Simulation summary

When Ca2HfNbN4 (space group P2/m) is calculated with HSE06, the mean atomic volume is 12.4 Å^3/atom.
When rhombohedral Cd1 In1 P1 Se1 (space group R3m) (-3% uniaxial strain parallel to [0001]) is calculated with HSE06, the calculated energy band gap is 1.25 eV.
We ran PBEsol on rhombohedral Hg2 Mg1 Te5 Zn2 (space group R3m) and found that its softest optical mode frequency at q = 0 (negative if unstable) is 17.34 cm-1.
We ran r2SCAN on tetragonal Ba1 Ni1 Sn3 (space group I4mm) (+2% (001) biaxial strain) and found that its strain perpendicular to the (001) plane is -1.479 %.
We ran r²SCAN+D3(BJ)-ATM on tetragonal Cd2 Ge1 Se4 (space group I-42m) (remark: doubtful: it includes the strain energy of another functional's geometry) and found that its formation energy per atom is -0.55 eV per atom.
When trigonal Cs1 K1 Na1 Sb1 (space group P-3m1) is calculated with PET-OMat-S (machine-learned potential), the softest optical mode frequency at q = 0 (negative if unstable) is 31.68 cm-1.
We ran r²SCAN+D3(BJ)-ATM on tetragonal Ag2 I4 S1 (space group I4/m) and found that its electron effective mass is 0.61 m_0.
We ran HSE06 on monoclinic N1 O1 P1 (space group Cc) (+3% equibiaxial strain in (001), other strain components zero) and found that its calculated Eg (direct) is 6.996 eV.
We ran r²SCAN+D3(BJ)-ATM on tetragonal N3 Na1 (space group I4/mcm) (remark: without LO-TO splitting) and found that its top zone-centre optical mode is 2131 cm-1.
We ran r2SCAN on tetragonal C2 N2 Nb3 V1 (space group P4/mmm) and found that its ρ_calc is 7.541 g/cm3, its average distance from each atom to its closest neighbor is 2.184 angstrom, its lattice constant a is 4.368 angstrom, its c-axis lattice parameter is 4.405 angstrom and its mean distance between the vanadium site and the 6 closest atoms is 2.190 angstrom.
We ran r2SCAN on cubic Co2 Ga1 Ge1 (space group Fm-3m) and found that its net magnetic moment μ is 0.36 Bohr magnetons per atom.
We ran HSE06 on tetragonal Al2 C1 S1 (space group P-4m2) (+2.25% shear deformation between [001] and [110]) and found that its calculated energy band gap is 1.16 eV.
We ran PET-OMAD-S (machine-learned potential) on monoclinic As4 Ga1 In3 (space group P2/m) (at p = 6 GPa) and found that its mean atomic volume is 20.4 Å^3/atom.
We ran MACE-MPA-0 (machine-learned potential) on orthorhombic Hf1 Zn5 (space group Cmmm) and found that its softest optical mode frequency at q = 0 (negative if unstable) is 81.90 cm-1.
When hexagonal N5 Nb1 Ta4 (space group P-6m2) is calculated with LDA, the formation energy per atom is -1.55 eV per atom.
When triclinic Ag1 Br1 Ca1 I5 (space group P1) is calculated with MS-PBEl, the mean density of states in a window of roughly ±0.2 eV centred on EF is 0.424 states/eV per atom.